When Ag2Cu3O6 (#2) is calculated with HSE06, the theoretical min. direct gap is 1.34 eV, the crystallographic density Dx is 6.06 g cm⁻³ and the energy relative to the most stable decomposition products is 187 meV/atom.

We ran HSE06 fit to orders on Cu2FeAlO4 (#166) (transition: Néel) and found that its Curie–Weiss temperature ΘCW from a spin-model fit to HSE06 energies of magnetic orders is 100 K.

When Ni3In (P63/mmc) is calculated with GGA-PBEsol (remark: the magnetic order is undecided), the magnetic moment per atom is 0.1 μ_B/atom.

We ran r²SCAN+U on Ca2TiF6 (#164) and found that its ΔHf is -4.0 eV/atom.

We ran r²SCAN on Ti2RuO (#63) and found that its ΔHf is -1.5 eV/atom.

When Hg5GaP2O (P-1) is calculated with r²SCAN+rVV10, the crystallographic density Dx is 9.25 g cm⁻³, the energy relative to the most stable decomposition products is 73 meV/atom, the crystal binding energy relative to isolated atoms is 2.26 eV/atom and the DOS(EF) is 0.14 per eV per atom.

We ran PBEsol+DMFT at 600 K with a fixed double counting, paramagnetic on Co2Pd (#164) (double counting: fixed, kelvin: 600) and found that its energy gap from paramagnetic DMFT is 0.0 eV, its m*/m_DFT from DMFT is 2.50, its Sommerfeld parameter γ per f.u. in dynamical mean-field theory (DMFT) is 54.1 mJ/(mol K²), its largest long-time local moment (z component, paramagnetic DMFT) is 1.10 μ_B and its largest instantaneous local magnetic moment along one axis from DMFT is 1.74 μ_B.

When Hf5Nb3 (#71) is calculated with GGA-PBEsol, the cell volume per atom is 20 Å³/atom.

When La3Hf4N3 (R-3m) is calculated with r²SCAN, the theoretical band gap Eg is 0.0 eV.

We ran r²SCAN on CuAlSn2 (#44) and found that its magnetic moment per atom is 0.0 μ_B/atom.

We ran r²SCAN+U on YBO3 (R-3c) and found that its theoretical band gap Eg is 5.8 eV.

We ran r²SCAN on La4O5 (P-3m1) and found that its magnetic moment per atom is 0.0 μ_B/atom.

We ran r²SCAN+U on Mn2Au2O5 (P2/c) and found that its crystallographic density Dx is 8.62 g cm⁻³, its energy relative to the most stable decomposition products is 39 meV/atom and its DOS(EF) is 0.13 per eV per atom.

We ran r²SCAN on ZnCo4S5 (#119) and found that its max. atomic moment is 2.21 μ_B, its μ_0M_s is 0.00 T and its energy gain of the FM state over the most stable alternative spin configuration is -193 meV per magnetic atom.

We ran r²SCAN on NaLi6Ni2N3 (#164) and found that its crystallographic density Dx is 2.68 g cm⁻³ and its crystal binding energy relative to isolated atoms is 3.20 eV/atom.

When K5TbCu8F32 (#89) is calculated with HSE06, the cell volume per atom is 16 Å³/atom.

When Al2BiP (#122) is calculated with r²SCAN+rVV10, the magnetic moment per atom is 0.0 μ_B/atom.

We ran r²SCAN+U+rVV10 on KMnCl3 (Pnma) and found that its bulk modulus B0 is 36 GPa.

We ran r²SCAN on ScHf2TiGe2 (P-4m2) and found that its magnetic moment per atom is 0.0 μ_B/atom.

When Cu4SnO4 (#71) is calculated with r²SCAN+rVV10, the cell volume per atom is 13 Å³/atom.

We ran r²SCAN on Sc2RhIr11Sn2B2 (#8) and found that its ΔHf is -0.5 eV/atom.

When WReSi (#62) is calculated with r²SCAN, the magnetic moment per atom is 0.0 μ_B/atom.

When Li3In3Sn5 (P63mc) is calculated with r²SCAN+rVV10, the magnetic moment per atom is 0.0 μ_B/atom.

We ran HSE06 on rhombohedral cesium germanium bromide (#160) and found that its theoretical band gap Eg is 1.5 eV.